NO/Ni(111), clean surface, associative (non-dissociative) adsorption at 1.20 nm⁻² by vdW-DF2 => minimum N-Ni distance between adsorbate N and surface Ni 1.91 Å